Simulation summary

[r²SCAN] interstitial H near the interface of HfO2/SiO2 on Si0.5Ge0.5(001) strained to Si, 6.7 Å into the Si0.5Ge0.5 from interface 1, the upper (001) face of Si0.5Ge0.5 against SiO2, bonded to 1 Ge + 1 Si at charge +1, bonded to 1 Si at charge -1 (remark: one site in one model; shallow levels aren't counted; includes a wider rearrangement of the stack; its depth differs with its charge): thermodynamically stable charge state for EF at the Si0.5Ge0.5 valence band maximum = 1 e, stable charge state at the CBM of Si0.5Ge0.5 = -1 e
[r²SCAN] interstitial H near the interface of Si0.5Ge0.5 strained to Si(001), d = 6.8 Å into Si from interface 1, 2-fold Si coordination for q = +1, 1-fold for q = -1 (remark: one site in one model; shallow levels aren't counted): thermodynamically stable charge state for EF at the Si0.5Ge0.5 valence band maximum = 1 e, stable charge state at the CBM of Si0.5Ge0.5 = -1 e